First-principles data

Sr2MgIn3 in Cm / r²SCAN / Drude plasma frequency: 3.06 eV / rms band velocity at the Fermi level: 5.59 ×10⁵ m/s / ρ0λ product: 30.0 ×10⁻¹⁶ Ω m² / ωp,min: 2.38 eV / max. plasma freq.: 3.41 eV / product of resistivity and electron mean free path along the most favourable axis: 25.1 ×10⁻¹⁶ Ω m²
monoclinic FePd3Au in C2/c / r²SCAN / Drude plasma frequency: 4.70 eV / rms band velocity at the Fermi level: 4.69 ×10⁵ m/s / ρ0λ product: 13.6 ×10⁻¹⁶ Ω m² / ωp,min: 4.06 eV / max. plasma freq.: 5.13 eV / product of resistivity and electron mean free path along the most favourable axis: 11.5 ×10⁻¹⁶ Ω m²
tetragonal NbPd4Zn5 in P4/mmm / r²SCAN / Drude plasma frequency: 5.20 eV / rms band velocity at the Fermi level: 7.00 ×10⁵ m/s / ρ0λ product: 13.6 ×10⁻¹⁶ Ω m² / ωp,min: 5.00 eV / max. plasma freq.: 5.57 eV / product of resistivity and electron mean free path along the most favourable axis: 11.9 ×10⁻¹⁶ Ω m²
tetragonal BaYPt2 in P4/mmm / r²SCAN / Drude plasma frequency: 4.68 eV / rms band velocity at the Fermi level: 6.80 ×10⁵ m/s / ρ0λ product: 16.6 ×10⁻¹⁶ Ω m² / ωp,min: 3.78 eV / max. plasma freq.: 5.07 eV / product of resistivity and electron mean free path along the most favourable axis: 14.2 ×10⁻¹⁶ Ω m²